First-principles data

r2SCAN+rVV10 predicts that the band of the umbrella of CH3 bonded to Si (3 modes per cell) at the reacting site after the step N-H* + SiMe3(NMe2) → N-SiMe3* + HNMe2 on aminated monoclinic HfO2(001), with 3.8 bridging NH2 and 3.8 bridging OH per nm² (1.1 nm² cell) (remark: not checked against measurements; the product may have lower forms) has a surface-normal component of the infrared intensity per cell of 12 km/mol.

r2SCAN+rVV10 gives the band of the Si-O stretch of OH bonded to Hf and Si (one mode per cell) at the reacting site after the step O-HfCl3* + NH3 → O-HfCl2(NH2)* + HCl (earlier: HfCl4 binds at O-H and loses Cl as HCl) on α-cristobalite SiO2(101) surface with 4.9 single silanol groups per nm² (1.6 nm² supercell) (remark: not checked against measurements; the product may have lower forms) a surface-normal component of the infrared intensity per cell of 47 km/mol.

DFT (PBEsol) gives the band of the symmetric N-H stretch of weakly hydrogen-bonded NH2 bonded to Si (one mode per cell) at the reacting site before the step N-H* + SiCl4 → N-SiCl3* + HCl on β-Si3N4(0001) with 6.0 NH2 and 6.0 NH per nm² (1.5 nm² cell) (remark: not checked against measurements; rough, from few k-points) an IIR per cell (in-plane, x + y) of 230 km/mol.

DFT (PBEsol) gives the band of the symmetric C-H stretch of CH3 bonded to Ga (mixed with the symmetric C-H stretch of CH3 bonded to Si; 2 modes per cell) at the reacting site after the step Ga(CH3)3(g) → Ga(CH3)2* + CH3* (at two bonded surface atoms (bare Si and bare Si)) on otherwise H-saturated Si(110) surface (1.3 nm² supercell) (remark: not checked against measurements; the product may have lower forms; rough, from few k-points) an IIR per cell (in-plane, x + y) of 8.4 km/mol.

DFT (PBEsol) predicts that the band of the Ge-H stretch of GeH bonded to three Ge (4 modes per cell) at the reacting site after the step Ge-H* + Hf(NMe2)4 → Ge-Hf(NMe2)3* + HNMe2 on H-terminated Ge(111) (one H per surface Ge atom) (1.2 nm² supercell) (remark: not checked against measurements; the product may have lower forms) has a surface-normal component of the infrared intensity per cell of 75 km/mol.

rev-vdW-DF2 gives the band of the O-H stretch of OH bonded to Ga (one mode per cell) at the reacting site before the step O-H* + AlMe3 → O-AlMe2* + CH4 on OH-terminated amorphous InGaZnO4 (6.9 OH nm⁻²) (1.2 nm² supercell) (remark: not checked against measurements; one small patch, and a learned potential made the glass) a surface-normal component of the infrared intensity per cell of 4.4 km/mol.

rev-vdW-DF2 gives the band of the antisymmetric N-H stretch of NH2 bonded to Mo and N (one mode per cell) at the reacting site after the step N2H4 → NHNH2* + H* (N2H4 dissociates at a bond to H) on Mo(110) with 0.5 ML O in threefold hollows, (2×1) (1.1 nm² supercell) (remark: not checked against measurements; the product may have lower forms) a surface-normal component of the infrared intensity per cell of 0.2 km/mol.

DFT (PBEsol) predicts that the band of the bend of CH bonded to two C and two Ta (mixed with the C-C stretch of CH bonded to two C and two Ta; the 6th highest in wavenumber of 9 such; 3 modes per cell) at the reacting site after the step RuCp2 → Ru(C5H5)* + C5H5* on bare Ta(110) (1.2 nm² cell) (remark: not checked against measurements; the product may have lower forms) has a surface-normal component of the infrared intensity per cell of 1.7 km/mol.

r2SCAN+rVV10 gives the band of the O-H stretch of hydrogen-bonded OH bonded to two Al and Hf (2 modes per cell) at the reacting site after the step O-H* + HfBr4 → O-HfBr3* + HBr on hydroxylated alpha-Al2O3 (0001) carrying 15.3 × 10¹⁴ bridging OH/cm² (1.4 nm² supercell) (remark: not checked against measurements; the product may have lower forms) a surface-normal component of the infrared intensity per cell of 11 km/mol.

rev-vdW-DF2 predicts that the band of the Ga-Cl stretch of Cl bonded to Ga (one mode per cell) at the reacting site after the step HfCl4 → HfCl3* + Cl* on adsorbate-free GaN(10-10) (1.0 nm² supercell) (remark: not checked against measurements; the product may have lower forms; less sure, as it couples to atoms that were held) has a surface-normal component of the infrared intensity per cell of 2.7 km/mol.

r2SCAN+rVV10 gives the band of the bend of OH bonded to Hf and Zr (mixed with the Hf-O stretch of OH bonded to Hf and Zr; the lower in wavenumber of 2 such; one mode per cell) at the reacting site after the step O-H* + HfCl4 → O-HfCl3* + HCl on hydroxylated monoclinic ZrO2(-111), with 4.5 bridging OH per nm² (1.3 nm² cell) (remark: not checked against measurements; the product may have lower forms) a surface-normal component of the infrared intensity per cell of 6.2 km/mol.